Simulation summary

[r2SCAN] o-HfO2:Si (Pca2₁, 12.5% of cations) with the dopants filling successive neighbouring cation planes stacked along [100], zero external stress, Hf28Si4O64 periodic cell, one domain, index 1 for the long axis and 3 for the polar axis, pointing along P relative to fluorite (remark: not checked against measurements): d33 = -1.3 pm/V, d31 = -4.2 pm/V, d32 = -1.2 pm/V, d15 = -4.0 pm/V, d24 = 8.3 pm/V, effective thin-film piezoelectric constant d33,f, clamped in plane, along c = -2.88 pm/V
[PBEsol] wurtzite GaN with Sc on 45.8% of the cation sites, stress-free, one quasi-random Ga26Sc22N48 cell, single domain (remark: the same calculation in r2SCAN+rVV10 missed its lab check): d33 = 27.5 pm/V, d31 = -10.0 pm/V, d15 = -3.1 pm/V, effective thin-film piezoelectric constant d33,f, clamped in plane, along c = 12.88 pm/V
[LDA] Sc,V-codoped polar orthorhombic ZrO2 (Pca2₁) with 6.25% Sc and 6.25% V on the cation sites, σ = 0, Zr28Sc2V2O64 SQS (one configuration), monodomain, direction 1 = longest axis, direction 3 = +P defined from the fluorite structure (remark: not checked against measurements): d33 = -3.6 pm/V, d31 = -5.4 pm/V, d32 = -4.6 pm/V, d15 = 8.1 pm/V, d24 = 10.6 pm/V, effective thin-film piezoelectric constant d33,f, clamped in plane, along c = -6.62 pm/V
[PBEsol] Pca2₁ Hf0.5Zr0.5O2 with 12.5% Al on cation sites and 6.25% F on anion sites, σ = 0, Hf14Zr14Al4O60F4 SQS (one configuration), monodomain, direction 1 = longest axis, direction 3 = +P defined from the fluorite structure (remark: not checked against measurements; a more distorted form of the stress-free polar phase is lower; uncertain, as one strain is very soft): d33 = -2.2 pm/V, d31 = -7.7 pm/V, d32 = -1.4 pm/V, d15 = -11.5 pm/V, d24 = 8.4 pm/V